Simulation summary

compound & space group & case & theory & result \\
\hline
monoclinic Sr2Sc2O5 & #12 & - & mTASK & hole effective mass m_h* harmonically averaged over directions 1.461 m_0 \\
tetragonal Al6P5As & #115 & - & SOGGA11 & volume 20.8 A^3/atom \\
rhombohedral CdZn4S2Te3 & #160 & -0.8% isotropic strain within the (10-10) plane & MACE-MPA-0+D3(BJ) (machine-learned potential) & volume 25.7 A^3/atom \\
tetragonal Al2SiS & #122 & - & r²SCAN & volume 21.6 A^3/atom \\